Computed values

| Formula | Symmetry | Case | Functional | Formation energy [eV per atom] |
|---|---|---|---|---|
| monoclinic Ta2Ag2Se5 | P21/c | - | r²SCAN+rVV10 | -0.64 |
| Sr3VO5 | Pcca | - | r²SCAN+U | -3.01 |
| monoclinic InCuBa2S4 | P21/m | - | r²SCAN | -1.52 |
| tetragonal NiW2Ti | P4/nmm | nonmagnetic calculation | r²SCAN | -0.18 |